Computed values

| Formula | Space group | Functional | Result |
|---|---|---|---|
| orthorhombic Ba₂O₃Pt | Immm | GW (G0W0 from r2SCAN) | computed least direct gap 2.12 eV; quasiparticle weight at valence top 0.75; quasiparticle weight at conduction bottom 0.77; computed band gap with spin-orbit coupling 1.90 eV; computed least direct gap with spin-orbit coupling 1.99 eV |
| orthorhombic GdOS | Cmce | HSE06 | computed least direct gap 3.15 eV |
| orthorhombic La₄LiNiO₈ | Cmmm | HSE06 | computed least direct gap 3.64 eV |
| GeOCl2 | Pnna | r2SCAN+rVV10 | computed least direct gap 4.61 eV |